Calculated properties

Q: What does harmonic transition-state theory on rev-vdW-DF2 give for the conversion of PO* to O* + P* on a δ-Ni$_{2}$Si(100) slab terminated by its Ni layer (bulk axes b < a < c) (remark: this method missed its lab check on barriers)?
A: The log10 of the forward rate constant in s⁻¹ at 200 °C is 11.7, the log10 of the forward rate constant in s⁻¹ at 300 °C is 11.9 and the log10 of the forward rate constant in s⁻¹ at 400 °C is 12.0.

Q: What does harmonic transition-state theory on rev-vdW-DF2 give for CH$_{3}$C(O)CHC(CH$_{2}$)O* + O* -> CH$_{2}$C(O)CHC(CH$_{2}$)O* + OH* on Mo (321) (remark: this method missed its lab check on barriers)?
A: The lg(k$_{f}$/s⁻¹) at 200 °C, site-normalised, unit coverages is -1.4, the lg(k$_{f}$/s⁻¹) at 300 °C, site-normalised, unit coverages is 1.1, the lg(k$_{f}$/s⁻¹) at 400 °C, site-normalised, unit coverages is 2.8 and the log10 of the reverse rate constant in s⁻¹ at 300 °C, per site at unit coverages is 4.4.

Q: What does harmonic transition-state theory on r2SCAN+rVV10//rev-vdW-DF2 give for the splitting of surface-bound HI into adsorbed hydrogen and iodine atoms on W(110) (remark: the same calculation in rev-vdW-DF2 missed its lab check on barriers; the saddle is mainly another motion than the bond's breaking)?
A: The log10 of the forward rate constant in s⁻¹ at 200 °C is 12.7, the log10 of the forward rate constant in s⁻¹ at 300 °C is 12.7, the log10 of the forward rate constant in s⁻¹ at 400 °C is 12.7, the log10 of the reverse rate constant in s⁻¹ at 300 °C, per site at unit coverages is -9.9 and the log10 of the reactive sticking coefficient at 300 °C is 0.0.

Q: What does harmonic transition-state theory on optB88-vdW//rev-vdW-DF2 give for the reaction Ni(Cp)* → Ni* + (Cp)* on Si-terminated NiSi2(111) (remark: the same calculation in rev-vdW-DF2 missed its lab check on barriers)?
A: The log10 of the forward rate constant in s⁻¹ at 200 °C is 8.0, the log10 of the forward rate constant in s⁻¹ at 300 °C is 8.9, the log10 of the forward rate constant in s⁻¹ at 400 °C is 9.5 and the log10 of the reverse rate constant in s⁻¹ at 300 °C, per site at unit coverages is 10.3.

Task: estimate the harmonic transition-state theory on optB88-vdW//rev-vdW-DF2 result for the reaction dmpd* + O* → CH3C(CH2)CHC(CH2)CH2* + OH* on Ru(10-15) (dmpd: 2,4-dimethylpentadienyl) (remark: the same calculation in rev-vdW-DF2 missed its lab check on barriers).
Answer: lg(k$_{f}$/s⁻¹) at 200 °C, site-normalised, unit coverages -5.2, lg(k$_{f}$/s⁻¹) at 300 °C, site-normalised, unit coverages -2.0, lg(k$_{f}$/s⁻¹) at 400 °C, site-normalised, unit coverages 0.2 and log10 of the reverse rate constant in s⁻¹ at 300 °C, per site at unit coverages 0.9

Task: estimate the harmonic transition-state theory on optB88-vdW//rev-vdW-DF2 result for the reaction CHCHCHC* + O* → CCHCHC* + OH* on Ni(111) (remark: the same calculation in rev-vdW-DF2 missed its lab check on barriers).
Answer: lg(k$_{f}$/s⁻¹) at 200 °C, site-normalised, unit coverages 0.0, lg(k$_{f}$/s⁻¹) at 300 °C, site-normalised, unit coverages 2.4, lg(k$_{f}$/s⁻¹) at 400 °C, site-normalised, unit coverages 4.1 and log10 of the reverse rate constant in s⁻¹ at 300 °C, per site at unit coverages 3.3

Task: estimate the harmonic transition-state theory on rev-vdW-DF2 result for Al(CH3)Cl2(a) → AlCl2(a) + CH3(a) on the rhodium (211) surface (remark: this method missed its lab check on barriers).
Answer: log10 of the forward rate constant in s⁻¹ at 200 °C 12.2, log10 of the forward rate constant in s⁻¹ at 300 °C 12.3, log10 of the forward rate constant in s⁻¹ at 400 °C 12.3, log10 of the reverse rate constant in s⁻¹ at 300 °C, per site at unit coverages 7.4 and log10 of the reactive sticking coefficient at 300 °C 0.0

Task: estimate the harmonic transition-state theory on RPBE//rev-vdW-DF2 result for AlH(CH$_{3}$)$_{2}$Br* → Al(CH$_{3}$)$_{2}$Br* + H* on the Al-terminated Al$_{3}$Ta(110) surface.
Answer: log10 of the forward rate constant in s⁻¹ at 200 °C 4.6, log10 of the forward rate constant in s⁻¹ at 300 °C 5.8, log10 of the forward rate constant in s⁻¹ at 400 °C 6.7 and log10 of the reverse rate constant in s⁻¹ at 300 °C, per site at unit coverages 8.9

Q: What does harmonic transition-state theory on RPBE//rev-vdW-DF2 give for the reaction Ti(N(CH3)2)2Cl2* + Al* → Ti(N(CH3)2)2Cl* + AlCl* on Al-terminated γ-TiAl(110)?
A: The lg(k$_{f}$/s⁻¹) at 200 °C, site-normalised, unit coverages is 8.2, the lg(k$_{f}$/s⁻¹) at 300 °C, site-normalised, unit coverages is 9.0, the lg(k$_{f}$/s⁻¹) at 400 °C, site-normalised, unit coverages is 9.6 and the log10 of the reverse rate constant in s⁻¹ at 300 °C, per site at unit coverages is -1.4.

Task: estimate the harmonic transition-state theory on optB88-vdW//rev-vdW-DF2 result for the reaction AlH3(N(CH3)3)* → AlH3* + N(CH3)3* on Al-terminated θ-CuAl2(001) precovered with 1.1 dmap per nm² (1.83 nm² cell, dmap: 1-dimethylamino-2-propoxide) (remark: the same calculation in rev-vdW-DF2 missed its lab check on clean surfaces' barriers; the surface itself rearranges; no saddle was found on the path; may be too fast, as any rise to the separated fragments isn't counted).
Answer: log10 of the forward rate constant in s⁻¹ at 200 °C 9.1, log10 of the forward rate constant in s⁻¹ at 300 °C 10.1, log10 of the forward rate constant in s⁻¹ at 400 °C 10.9 and log10(reaction probability per collision from the gas) at 300 °C, site blocking by the layer ignored 0.0

Task: estimate the harmonic transition-state theory on r2SCAN+rVV10//rev-vdW-DF2 result for the dissociation of adsorbed AlF$_{2}$ into adsorbed AlF and F on the Al/Rh-terminated RhAl(110) surface (remark: the same calculation in rev-vdW-DF2 missed its lab check on barriers).
Answer: log10 of the forward rate constant in s⁻¹ at 200 °C 2.9, log10 of the forward rate constant in s⁻¹ at 300 °C 4.7, log10 of the forward rate constant in s⁻¹ at 400 °C 6.0 and log10 of the reverse rate constant in s⁻¹ at 300 °C, per site at unit coverages 9.9

Task: estimate the harmonic transition-state theory on r2SCAN+rVV10//rev-vdW-DF2 result for SiH$_{3}$N(CH$_{3}$)$_{2}$* → N(CH$_{3}$)$_{2}$* + SiH$_{3}$* on Ni/Si-terminated NiSi(111) with 2.6 Si/nm² preadsorbed (lateral cell area: 1.16 nm²) (remark: the same calculation in rev-vdW-DF2 missed its lab check on clean surfaces' barriers; may be too fast, as any rise to the separated fragments isn't counted).
Answer: log10 of the forward rate constant in s⁻¹ at 200 °C 9.1, log10 of the forward rate constant in s⁻¹ at 300 °C 9.7, log10 of the forward rate constant in s⁻¹ at 400 °C 10.1 and log10 of the reactive sticking coefficient at 300 °C -0.3

Task: estimate the harmonic transition-state theory on RPBE//rev-vdW-DF2 result for CH$_{3}$CH(CH$_{3}$)NC(CH$_{3}$)N* dissociation to CH$_{3}$C(CH$_{3}$)NC(CH$_{3}$)N* + H* at the (111) surface of copper.
Answer: log10 of the forward rate constant in s⁻¹ at 200 °C 4.4, log10 of the forward rate constant in s⁻¹ at 300 °C 6.0, log10 of the forward rate constant in s⁻¹ at 400 °C 7.1 and log10 of the reverse rate constant in s⁻¹ at 300 °C, per site at unit coverages 5.7

Task: estimate the harmonic transition-state theory on rev-vdW-DF2 result for the CH$_{3}$NCH* fragmentation step giving CH$_{3}$N* + CH* on a NiAl(110) slab with an Al/Ni mixed termination (remark: this method missed its lab check on barriers).
Answer: log10 of the forward rate constant in s⁻¹ at 200 °C 2.7, log10 of the forward rate constant in s⁻¹ at 300 °C 4.5, log10 of the forward rate constant in s⁻¹ at 400 °C 5.8 and log10 of the reverse rate constant in s⁻¹ at 300 °C, per site at unit coverages 2.6

Q: What does harmonic transition-state theory on r2SCAN+rVV10//rev-vdW-DF2 give for CH$_{3}$CCH* → CH$_{3}$CC* + H* on the Si-terminated TaSi$_{2}$(10$\bar{1}$2) surface (remark: the same calculation in rev-vdW-DF2 missed its lab check on barriers; the surface itself rearranges)?
A: The log10 of the forward rate constant in s⁻¹ at 200 °C is 3.9, the log10 of the forward rate constant in s⁻¹ at 300 °C is 5.6, the log10 of the forward rate constant in s⁻¹ at 400 °C is 6.8, the log10 of the reverse rate constant in s⁻¹ at 300 °C, per site at unit coverages is 3.8 and the log10 of the reactive sticking coefficient at 300 °C is 0.0.

Q: What does harmonic transition-state theory on rev-vdW-DF2 give for the reaction P2* → 2 P* on Si-terminated NbSi2(10-12) (remark: this method missed its lab check on barriers; the surface itself rearranges)?
A: The log10 of the forward rate constant in s⁻¹ at 200 °C is 5.1, the log10 of the forward rate constant in s⁻¹ at 300 °C is 6.4 and the log10 of the forward rate constant in s⁻¹ at 400 °C is 7.4.